Computed values

crystal	symmetry	system	theory	remark	result
hydrogenated amorphous silicon (a-Si:H) containing 10% hydrogen (H12Si108 supercell)	-	reaction Si-H + HCl → Si-Cl + H2 of one molecule with one Si-H bond, at one 1.49 Å bond picked for a low transition state, with the attacked Si bonded to H at 1.49, Si at 2.40, Si at 2.44 and Si at 2.47 Å, and the leaving H to 1 Si, before the molecule comes	r2SCAN+rVV10	a learned potential made the glass	net Bader charge of the silicon atom under attack 0.69 e; Bader charge on the leaving H atom -0.62 e
4H-silicon carbide	-	Cl-As pair (Cl_C–As_Si), 4H polytype, charge +1, spin 1/2, on the hexagonal site of C and the hexagonal site of Si, about Cs symmetry, nucleus: Si with 3 C at 1.83 Å and 1 Cl at 2.45 Å, with the most spin	HSE	the isotropic part lacks core polarization	²⁹Si isotropic hf coupling (Axx + Ayy + Azz)/3 -98.8 MHz; ²⁹Si anisotropic HFCC A_aniso (A∥ = A_iso + 2A_aniso) -43.2 MHz
gaseous PtCpMe3	-	name: (cyclopentadienyl)trimethylplatinum	ωB97M-V without VV10//ωB97X-D3(BJ)	-	dipole moment μ 1.67 D
bare silicon (001) surface with a 2×1 reconstruction	-	band of the Ge-B stretch of BH2 bonded to two Ge (the lower in wavenumber of 2 such; one mode per cell) at the reacting site after the step BH3(g) → BH2* + H* (at the two atoms of one dimer (bare Ge and bare Ge)), cell covering 2.4 square nanometres	r2SCAN+rVV10	not checked against measurements; the product may have lower forms	absolute IR intensity A per cell (E-field perpendicular to the surface) 0.0 km/mol
2H-aluminum nitride	-	vacancy-Ge pair (V_Al–Ge_Al), charge -1, spin 1/2, about Cs symmetry, nucleus: N with 3 Al at 1.87 Å, with the most spin	HSE	-	¹⁴N principal hyperfine coupling constant (smallest in magnitude) -8.17 MHz; nitrogen-14 hyperfine interaction tensor eigenvalue with the middle absolute value -8.20 MHz; ¹⁴N hyperfine A-tensor eigenvalue with the largest absolute value 101 MHz; core polarisation term of the ¹⁴N isotropic HFCC -36.2 MHz
individual Ni atom on the (100) surface of Fe	-	-	transition-state theory on r2SCAN+rVV10 with RPBE's prefactor	this method missed its lab check on barriers	surface-diffusion hop rate per path, lowest-barrier direction, 25 °C 1.4e-05 s⁻¹; surface-diffusion hop rate per path, lowest-barrier direction, 100 °C 0.044 s⁻¹; surface-diffusion hop rate per path, lowest-barrier direction, 250 °C 410 s⁻¹; surface-diffusion hop rate per path, lowest-barrier direction, 400 °C 64000 s⁻¹
rhombohedral YOF	R-3m	K on Y's site	r2SCAN with HSE06 band edges	-	ZPL of the conduction-band-to-defect transition (initial charge state -1) 5.06 eV; structural relaxation energy after a defect of charge -1 captures an electron 1.21 eV; average phonon energy for electron capture in charge state -1 45 meV; Huang–Rhys factor (lower bound) for electron capture in the -1 charge state 27.0; classical barrier for nonradiative electron capture in the -1 charge state 3.07 eV; full width at half maximum of the emission band at 300 K for electron capture at charge -1 0.65 eV
In-Ga-Zn oxide (amorphous, 2:3:1 metal atomic ratio)	-	In atom (neighbours O at 2.09, 2.14, 2.16, 2.21 and 2.47 Å; H at 1.96 Å; nearest metal Zn at 2.97 Å; 1.96 Å from the defect) at interstitial H (charge -1; as H on metal; nearest metals In at 2.0 Å, In at 2.0 Å, Ga at 2.6 Å, Zn at 3.2 Å and In at 3.3 Å)	r²SCAN	such values missed their lab check, which had only other elements; a learned potential made the glass; usually not the lowest form at this charge	indium-115 quadrupolar coupling C_Q 207 MHz; η (EFG) 0.43
W-site Nb in amorphous WSi2	-	arithmetic mean over sites	PBEsol on r2SCAN geometries	not checked against measurements; a learned potential made the glass; sites were chosen for an easy hop of the host's atom	dopant–vacancy pair binding energy, adjacent W vacancy, positive if attractive -0.08 eV; activation barrier for a jump into an adjacent vacant W site 1.69 eV; Q − Q_self for the vacancy hop, with W as the self-diffusing atom (barrier difference less binding) -0.58 eV
amorphous phase of WO3	-	one H2 molecule, lowest-energy site in one cell, centered 2.74 Å from the nearest atom of the pristine glass, shortest contact H–O 2.68 Å	r2SCAN on r2SCAN+rVV10 geometries	not checked against measurements; a learned potential made the glass; its cells are open ones, with large voids	solution energy (relative to the free gas, negative if bound) -0.08 eV
amorphous In-Ga-Zn oxide (In:Ga:Zn = 3:2:1)	-	O atom (bonded to 2 In, 1 Ga and 1 Zn; 3.28 Å from the defect) at an O vacancy holding two H (charge 0; as two H on metals; the missing O was bonded to 2 In and 1 Ga; nearest metals Ga at 2.0 Å, In at 2.0 Å, In at 2.2 Å, Ga at 3.2 Å and Ga at 3.4 Å)	HSE06 on r2SCAN geometries	such values missed their lab check; a learned potential made the glass	¹⁷O C_Q -2.61 MHz
ordered Hf0.5Zr0.5O2	Pc, monoclinic	O-O pair (O_i–O_i), polar orthorhombic phase, Hf and Zr in alternate (001) planes, charge 0, at a 3-fold site of O, C1 symmetry, local vibrational mode: the 2nd highest of 2, mainly a stretch of O-O	HSE06 at r2SCAN's lattice	its lab check passed, but had no case like this; the structure may be metastable in r2SCAN	harmonic wavenumber ν̃ 1041 cm^-1
hydroxylated α-Al2O3(0001), with 15.3 bridging OH per nm²	-	O atom (in CH3AlClO3; bonded to 2 O; accepting an H bond from O) of the adsorbed product of the step O-AlMeCl* + O3 → O-AlCl(OOOMe)* (earlier: AlMe2Cl monomer binds at O-H and loses Me as CH4), coverage 0.73 per nm²	r2SCAN on r2SCAN+rVV10 geometries	the product may have lower forms	Bader atomic charge q(O) in the electronic ground state -0.12 e
V_O–2H complex near the interface of m-HfO2(001) on a-SiO2	-	d = 2.5 Å from interface 1 into m-HfO2	TASK	one site in one model; a metastable level in HSE06; the same calculation in HSE06 missed its lab check	Fermi level above the monoclinic HfO2 VBM at which charge states +2 and +1 have equal formation energy 4.20 eV; Fermi level above the monoclinic HfO2 VBM at which charge states +1 and 0 have equal formation energy 2.13 eV; Fermi level above the monoclinic HfO2 VBM at which charge states 0 and -1 have equal formation energy 5.05 eV; Fermi level above the monoclinic HfO2 VBM at which charge states -1 and -2 have equal formation energy 4.83 eV
Al3Ru2	I4/mmm, tetragonal	S hopping between interstitial positions	r²SCAN	not checked against measurements	Em (3D diffusion, without ZPE) 3.10 eV; migration energy for three-dimensional diffusion including zero-point energy 3.08 eV
CdTe (cadmium telluride)	F-43m, cubic	shear plane (110), shear direction [001], remaining stresses zero	r²SCAN	-	minimum phonon frequency over q-points commensurate with a small supercell at a shear strain of 24.5% (excluding acoustic modes at Γ, imaginary given as negative) 0.75 THz